DFT results

Calculations on the gas-phase dissociative ionization e⁻ + MgH(OiPr) → MgH + OiPr⁺ (rearranged) + 2 e⁻ with CCSD(T)//ωB97X-D3(BJ) (remark: not checked against measurements) yield a thermochemical threshold at 0 K of 10.02 eV.
With HSE06-D3(BJ)//r2SCAN+rVV10, we obtain for the reaction [C5H9O2]* + Ru(tmm)(CO)3 → [C5H9O2]Ru(tmm)(CO)2* + CO (Ru(tmm)(CO)3 = tricarbonyl(trimethylenemethane)ruthenium) at a full inhibitor layer of pivalic acid (bound by tBuCOOH + OH* → C5H9O2* + H2O; 2.8 per nm²), less one molecule per cell, on amorphous SiO2 film surface with an areal OH density of 4.1/nm² (in-plane cell area 1.45 nm²) (remark: not checked against measurements; one patch of a glass that a learned potential made; the slab has a lower form) a reaction energy to the adsorbed products, relative to the separated reactants of 0.80 eV and a reaction energy from the separated reactants to the separated products of 0.99 eV.
With r2SCAN ΔSCF, we obtain for a complex of H in an interstitial position and a N self-interstitial in wurtzite aluminum nitride (P6_3mc) (charge 0, atom: N with 4 Al at 1.84 to 1.89 Å, 2.5 Å from the defect) (remark: such values missed their lab check) a N 1s XPS chemical shift relative to the defect-free host of -0.34 eV, a N 1s BE shift due to initial-state effects, relative to the perfect lattice of -0.37 eV and a screening contribution to the N 1s binding-energy shift with respect to the pristine crystal of 0.03 eV.
Calculations on interstitial H in amorphous InGaZnO4 (cooling rate of 3 × 10¹² K/s) (H in a hydroxyl, charge state q = -1, hydroxyl O attached to Zn at 1.95 Å and to In at 2.17 Å, next O 1.66 Å from this H) with r2SCAN (remark: a learned potential made the glass; this method's wavenumbers just missed their lab check) yield an O-H stretching vibration wavenumber without anharmonic correction of 3283 cm-1, an O-H bond length of 0.984 Å and a H Bader charge of 0.60 e.
Calculations on Ag(111)-supported Ag3 cluster (adsorption only, no surface reaction) with RPBE (remark: the same calculation in r2SCAN+rVV10 missed its lab check) yield an energy of the heaped or upright form less the flat-lying form of 0.32 eV.
Calculations on thermal ALD of CoSi2 on Si-terminated CoSi2(111) from Co(tmeda)Cl2, then Si2Cl6, then H2 (doses: 10 Pa for 2 s then 100 Pa for 10 s then 100 Pa for 10 s, with 5 s purges, tmeda: tetramethylethylenediamine) with a mean-field microkinetic model on RPBE//rev-vdW-DF2 (worse than guessing on published processes) (remark: this model missed its lab check; growth from the precursor alone may be false; the precursor already loosens a ligand as it lands; the model has no sink for the precursor's carbon, so any that stays limits growth; some by-products' volatility is assumed; saturation is unsure, as dense layers rebuild the surface; no growth of CoSi2; that may be false, as this functional puts deposition too far uphill) yield a net areal density of Co atoms added per cycle at 400 °C of 0.00 atoms/nm² and a net areal density of Si atoms added per cycle at 400 °C of 0.00 atoms/nm².
With transition-state theory on ωB97M-V//r2SCAN+rVV10, we obtain for the reaction O-H* + Ru(tmm)(CO)3 → O-Ru(CO)3(tmm·H)* (Ru(tmm)(CO)3 = tricarbonyl(trimethylenemethane)ruthenium) at a full inhibitor layer of butanethiol (bound by BuSH + OH* → C4H9S* + H2O; 2.7 per nm²), less one molecule per cell, on amorphous TiO2 film surface with an areal OH density of 4.1/nm² (1.46 nm² supercell, gas pressure 10 Pa) (remark: not checked against measurements; one patch of a glass that a learned potential made; with estimated vibrations) a base-10 logarithm of the unimolecular rate constant from the adsorbed state in s⁻¹ at 250 °C of 3.4.
Calculations on the gas-phase reaction LaCp3(NMe3) → LaCp3 + NMe3 with ωB97M(2)//PBE0-D3(BJ) (remark: not checked against measurements) yield a bond dissociation energy at 298 K (as an enthalpy) of 80.6 kJ/mol.
Calculations on CH2 on Rh(211) with r2SCAN+rVV10//rev-vdW-DF2 (remark: the same calculation in rev-vdW-DF2 missed its lab check; the slab's lower magnetic state isn't used) yield a reaction energy of formation from gaseous CH4 and gaseous H2 of 0.52 eV.
Calculations on extra H atom at an interstitial site near the amorphous Al2O3/amorphous InGaZnO4 interface (depth of 4.7 Å in amorphous InGaZnO4 from interface 1, 1 O neighbor(s) in charge state +1, 1 In and 1 Zn neighbor(s) in charge state -1, E_F = E_VBM of a-InGaZnO4, referenced to molecular H2) with r2SCAN (remark: one site in one model; includes a wider rearrangement of the stack; not converged with the cell's size; not checked against measurements) yield a formation energy (q = +1) of -2.60 eV.
Calculations on Al(N(CH3)2)2(CH3) adsorbed on Al-terminated γ-TiAl(110) with optB88-vdW//rev-vdW-DF2 (remark: the same calculation in rev-vdW-DF2 missed its lab check) yield an adsorption energy E_ads (negative = bound) of -2.69 eV and a reaction energy to form it from solid aluminum and gaseous CH4, NH3 and H2 of 0.93 eV.
With r2SCAN+rVV10, we obtain for AlN:Lu (50 cat%), layered hexagonal structure with the layers fixed flat (zero external stress, random alloy modelled by one Al24Lu24N48 SQS) an effective coordination number (ECN) of Al of 4.1, a mean bond length at Al sites of 1.986 Å, an effective coordination number (ECN) of Lu of 4.7, a mean bond length at Lu sites of 2.216 Å, an effective coordination number (ECN) of N of 4.1 and a mean bond length at N sites of 2.080 Å.